DFT results

Crystal; Symmetry; Case; Theory; Result
ordered Hf0.25Zr0.75C; C2/m, monoclinic; +3% biaxial strain in the (010) plane; GGA-PBE; "maximum first-shell Zr–neighbour separation r_max 2.432 Å; strain perpendicular to the (010) plane -1.477 %"
zirconium disulphide; P21/c, monoclinic; -2.4% biaxial strain in the (001) plane; GGA-PBEsol; "maximum first-shell Zr–neighbour separation r_max 2.620 Å; strain perpendicular to the (001) plane 2.472 %"